Relaxed structures from a DFT study of the recoil ejection of H from the surface of α-cristobalite SiO2(101) with 4.9 F per nm², then modified (added HF: 0.6 per nm²)

They can include metastable forms, forms that only their symmetry keeps from distorting, and reference structures, such as a clean host or a free molecule. Many lattices were held, and may come from another functional. Learned potentials proposed many of the starting structures, and made any amorphous part.

A slab (9 F, 9 H, 56 O and 32 Si atoms), relaxed in r2SCAN with the first 40 atoms held:
106
Lattice="12.8567 0 0 -2.0524 12.6918 0 0 0 23" pbc="T T F"
H 7.08 2.814 2
H 3.353 5.987 2
H -0.375 9.16 2
H 8.755 12.333 2
H 1.73 0.184 2.474
H 10.859 3.357 2.474
H 7.132 6.53 2.474
H 3.405 9.703 2.474
O 5.86 1.102 3.332
O 2.133 4.275 3.332
O 11.262 7.448 3.332
O 7.535 10.621 3.332
Si 6.589 2.542 3.355
Si 2.862 5.715 3.355
Si -0.866 8.888 3.355
Si 8.264 12.061 3.355
Si 2.254 0.295 3.843
O 9.267 0.518 3.773
Si 11.383 3.467 3.843
O 5.539 3.691 3.773
Si 7.656 6.64 3.843
O 1.812 6.864 3.773
Si 3.929 9.813 3.843
O 10.941 10.037 3.773
O 0 2.816 3.898
O 9.129 5.989 3.898
O 5.402 9.162 3.898
O 1.675 12.335 3.898
Si 5.232 0.017 4.345
O 2.383 1.84 4.29
Si 1.505 3.19 4.345
O 11.512 5.013 4.29
Si 10.634 6.363 4.345
O 7.785 8.186 4.29
Si 6.907 9.536 4.345
O 4.058 11.358 4.29
O 7.806 2.577 4.414
O 4.078 5.75 4.414
O 0.351 8.923 4.414
O 9.481 12.096 4.414
Si 9.104 1.72 4.847
Si 5.376 4.893 4.847
Si 1.652 8.066 4.849
O 10.407 2.676 4.865
O 6.682 5.845 4.865
O 2.953 9.022 4.863
Si 10.776 11.235 4.855
O -0.776 12.191 4.863
O 5.234 0.629 5.845
O 1.506 3.809 5.843
O 10.671 6.96 5.845
O 6.938 10.148 5.842
O 8.907 1.146 6.342
O 5.173 4.323 6.343
O 1.489 7.483 6.347
O 10.575 10.652 6.346
Si 4.646 0.397 7.329
Si 0.929 3.59 7.334
Si 10.093 6.704 7.322
Si 6.38 9.955 7.342
O 1.799 11.683 7.344
O 0.136 2.183 7.36
O 9.344 5.28 7.386
O 5.676 8.503 7.424
F 9.018 7.828 7.606
O 3.638 1.588 7.732
O -0.079 4.787 7.735
O 5.268 11.091 7.66
Si 5.754 4.479 7.845
Si 9.471 1.284 7.853
O 7.216 3.805 7.943
Si 2.052 7.68 7.854
Si -1.724 10.832 7.855
O 10.938 0.624 7.963
O 3.529 7.047 8.008
O -0.266 10.151 7.985
O 2.165 9.241 8.24
O -1.546 12.406 8.205
Si 12.451 1.028 8.341
O 9.61 2.832 8.293
O 5.914 6.029 8.266
Si 1.246 10.554 8.349
O 5.841 0.404 8.417
O 2.135 3.604 8.407
Si 8.723 4.166 8.37
O 11.27 6.809 8.409
Si 5.058 7.381 8.388
O 7.544 10.132 8.424
O 8.449 0.52 8.829
Si 3.454 2.776 8.81
Si -0.262 5.979 8.811
Si 5.11 12.252 8.773
O 4.742 3.736 8.85
O 1.031 6.931 8.851
O 10.141 10.127 8.895
Si 8.682 10.02 9.556
F 12.522 1.568 9.823
F 8.744 4.73 9.846
F 1.332 11.11 9.825
F 5.146 7.905 9.882
F 4.943 11.603 10.2
F 3.265 2.179 10.254
F -0.462 5.376 10.252
O 8.623 8.659 10.41
F 8.479 11.278 10.504
H 7.903 8.494 11.024
